Computed values

Compound; Case; Functional; Remark; Final N_vac(S); Final N_vac(W)
WS2; W recoil, 2H, atom with 6 S neighbours, 150-atom supercell, 0 K, lattice constants from r2SCAN+rVV10, PKA direction ≈3° from [10-10], 65° from the direction to a bonded neighbour, path passing 1.4 Å from the W atom 2.8 Å along it, one MD run with a 35.7 eV PKA; r²SCAN molecular dynamics; may depend on what counts as a vacant site; 0.00; 0.00